Computed values

According to MACE-MPA-0 (machine-learned potential), NbSi3C4 in P3m1 has a lowest q = 0 optical phonon frequency ν_opt (minus sign if imaginary) of 97.18 cm^-1. At the PBEsol+D3(BJ) level, a nanosheet of lanthanum diiodide in I4/mmm (1 layer) shows a N(E) within ~0.2 eV of E_F of 0.382 states/eV per atom.